Simulation summary

Task: estimate the PET-OMAD-S (machine-learned potential) result for monoclinic SbTe$_5$ (P2/m, no. 10) (+3% biaxial (001) strain at constant perpendicular cell length) (remark: without LO-TO splitting).
Answer: highest optical phonon frequency at Γ 127 cm⁻¹

Q: What does PBEsol give for Pb4S3Se (R3m) (remark: without LO-TO splitting)?
A: The highest optical phonon frequency at Γ is 239 cm⁻¹.

Task: estimate the HSE06 result for trigonal ordered Ta$_{0.5}$Nb$_{0.5}$Mo$_2$ (P-3m1, no. 164) (remark: without LO-TO splitting).
Answer: highest optical phonon frequency at Γ 270 cm⁻¹

Q: What does r2SCAN give for SrInClBr2 (P21/m) (remark: without LO-TO splitting)?
A: The highest optical phonon frequency at Γ is 185 cm⁻¹.